Computed values

With PET-OMat-S (machine-learned potential), we obtain for RuPd2NiGe2 (space group P4_2/nmc) a volume of 15 Å³ per atom.
With PET-OMAD-S (machine-learned potential), we obtain for BaRh3Ge2 (space group P6/mmm) a volume of 18 Å³ per atom.
With DFT (PBEsol), we obtain for Hf3CdHg2Ga6 (space group C2/m) a volume of 18 Å³ per atom.
With DFT (PBEsol), we obtain for Cd8Zn2S2Te5Se3 (space group C2) a volume of 29 Å³ per atom.